Compound & Case & Functional & Result \\
\hline
the second transition state in the aqueous oxidation of the Si-As bond of SiF3-AsH2 (a cluster model of arsenic-doped silicon) by H2O2 & 3 further explicit waters, etchant at 1 mol/L, multistep oxidation; at this point: As-O forms, Si-As breaks, O-O breaks and H transfer & ωB97M-V/SMD//B3LYP-D4 & Wiberg bond order (WBO) of the silicon–arsenic bond to the leaving group 0.68; charge of the central Si in Knizia's intrinsic atomic orbital scheme 1.79 e; IAO-derived partial atomic charge on the As being displaced -0.17 e \\
intermediate in the aqueous cleavage of the Si-As bond of SiH2(OH)-AsH2 (a cluster model of arsenic-doped silicon) by HF2⁻ with NH4⁺ & 3 further explicit waters, etchant at 1 mol/L, its parts already together, associative path; at this point: adduct & ωB97M-V/SMD//B3LYP-D4 & Wiberg bond order (WBO) of the silicon–arsenic bond to the leaving group 0.72; charge of the central Si in Knizia's intrinsic atomic orbital scheme 1.12 e; IAO-derived partial atomic charge on the As being displaced -0.32 e; Wiberg bond index (WBI) for the new Si-F bond 0.38 \\